Simulation summary

* tetragonal La<sub>2</sub>IrPd<sub>3</sub>Sn<sub>4</sub> (P-4m2): r²SCAN number of 4d electrons per palladium atom in filled states 9.3, normalized first moment of the occupied Pd 4d projected density of states about E<sub>F</sub> -3.50 eV, number of 5s electrons per tin atom in filled states 1.4, normalized first moment of the occupied Sn 5s projected density of states about E<sub>F</sub> -7.83 eV, number of 5p electrons per tin atom in filled states 2.7, normalized first moment of the occupied Sn 5p projected density of states about E<sub>F</sub> -3.09 eV
* tetragonal VNi<sub>6</sub>Sn (P4/mmm): r²SCAN magnetic moment 0.00 μB/atom